[DFT-HSE06] Pt8In (space group I4/mmm), (100) surface, 16.8 Å film: density of states N(E) averaged over approximately E_F ± 0.2 eV = 0.741 states/eV per atom
[HSE12s] TiW2 (space group I4/mmm), (110) surface, 11.1 Å film: density of states N(E) averaged over approximately E_F ± 0.2 eV = 0.702 states/eV per atom